| Compound | Symmetry | System | Method | Calculated band gap [eV] |
|---|---|---|---|---|
| InZnPtBa | R3m, #160 | +1.5% [0001] uniaxial strain | HSE12s+SOC | 0.00 |